* ScCuS2 in R-3m: SevenNet-0 (machine-learned potential) isotropic shear modulus μ (Hill approximation) 13.58 GPa, Young's modulus E in the Hill approximation 37.97 GPa, elastic constant C11 78.48 GPa, elastic constant C12 29.21 GPa, elastic constant C13 51.09 GPa, elastic constant C33 216.6 GPa